Calculated properties

- Ga2Al3P5 in C2, Ge substituting for Al (site 2 of 2), 1 in 9: DFT-PBEsol ΔE_sub 1.93 eV
- Ti3Ta4VC4 in P3m1, Hf substituting for Ti (site 1 of 3), 1 in 12: DFT-PBEsol ΔE_sub 0.13 eV
- CdZn3S2Se2 in P-4m2, Te substituting for S, 1 in 8: r2SCAN+D3(BJ) ΔE_sub 1.10 eV
- WPt4 in #12, zinc on the platinum site, 1 in 24: DFT-PBEsol ΔE_sub -0.49 eV
- Ca6As3O2 in #69, antimony on the arsenic site (8-fold site), 1 in 9: DFT (r2SCAN) ΔE_sub 0.77 eV
- La2RuN3 in #71, sulfur on the nitrogen site (next to 2 Ru), 1 in 15: hybrid DFT (HSE06) (remark: doubtful: the run may have ended in a false, metastable or unconverged electronic or spin state) ΔE_sub -0.28 eV
- rhombohedral barium bismuth oxide, potassium on the bismuth site (site 2 of 2), 1 in 8: PET-OMat-S (machine-learned potential) ΔE_sub 1.43 eV
- rock-salt PbTe in Fm-3m, Ru substituting for Pb, 1 in 16: hybrid DFT (HSE06) (remark: doubtful: it includes the strain energy of another functional's geometry) ΔE_sub 2.14 eV
- Pb2Sn2Se3Te in Pmmm, Ga substituting for Sn, 1 in 8: hybrid DFT (HSE06) (remark: doubtful: it includes the strain energy of another functional's geometry) ΔE_sub 0.43 eV
- AlSb in F-43m, Cr substituting for Al, 1 in 16: r2SCAN+rVV10 (remark: doubtful) ΔE_sub 1.77 eV
- BaNi2Cu3 in #63, manganese on the nickel site, 1 in 8: PET-OMat-S (machine-learned potential) ΔE_sub 0.26 eV
- MgCu2SiSTe3 in Cm, Sb substituting for Te (site 1 of 2), 1 in 12: DFT (LDA) (remark: doubtful: it includes the strain energy of another functional's geometry) ΔE_sub 1.06 eV
- calcium pyrotantalate in #227, sulfur on the oxygen site (next to 2 Ta), 1 in 28: DFT-PBEsol ΔE_sub 4.49 eV
- InGa7Te4S4 in #156, iodine on the tellurium site (site 2 of 4), 1 in 12: r2SCAN+D3(BJ)-ATM ΔE_sub 0.80 eV
- paramelaconite (Cu4O3), carbon on the oxygen site (site 1 of 2), 1 in 12: DFT (r2SCAN) ΔE_sub 4.39 eV
- HfZr5N6 in #187, molybdenum on the zirconium site (site 1 of 3), 1 in 20: PET-OMAD-S (machine-learned potential) ΔE_sub 2.95 eV